DFT results

crystal & symmetry & case & method & result \\
\hline
YScNi2Al(001) surface & #44 & top layer half a plane of Sc, then Y & r2SCAN meta-GGA & work function 3.04 eV \\
BaPd2As2 & #123 & neutral palladium vacancy, in the palladium-rich limit & r2SCAN meta-GGA & unrelaxed formation energy 0.94 eV; change of net moment 0.0 μB \\